At the PBEsol level, Cu4 Rh1 (#12) shows an average DOS within approximately ±0.4 eV of the Fermi level of 0.595 states/eV per atom and a maximum phonon frequency at Γ (simulation cell) of 275.8 1/cm.
At the HSE06 level, In1 Ni2 Pd1 Sb1 (#156) (pressure: 10 GPa) shows a minimum optical phonon frequency ω_min at the Γ point (imaginary modes negative) of 97.99 1/cm.
According to PET-OMAD-S (machine-learned potential), ordered In0.625Al0.25Ga0.125N (#8) has a formation enthalpy of -0.40 eV/atom.
According to MACE-MPA-0 (machine-learned potential), Cu5 W1 (#155) has a bulk elastic modulus of 184 GPa.